formula & space group & system & method & remark & C$_{11}$ [GPa] & C$_{12}$ [GPa] & C$_{13}$ [GPa] & C$_{33}$ [GPa] & C$_{44}$ [GPa] \\
\hline
In$_{2}$H$_{2}$FBr$_{3}$ & P3m1 & - & PET-MAD-S 1.6+D3(BJ) (machine-learned potential) & - & 52.62 & 101.4 & 10.78 & 33.86 & 5.15 \\
CsCuBr2I & I4/mmm & on the lattice of CsAgBr2I & DFT-PBEsol & - & 24.39 & 2.81 & 2.62 & 31.60 & 4.30 \\
CoCuAs & P4/nmm & - & MACE-MPA-0 (machine-learned potential) & - & 178.9 & 82.83 & 77.76 & 209.5 & -30.85 \\
Y$_{2}$PdMn$_{3}$In$_{4}$ & P-4m2 & - & DFT-PBEsol & doubtful: the cell is unstable against strain in DFT & 78.18 & 78.25 & 73.05 & 113.9 & 4.75 \\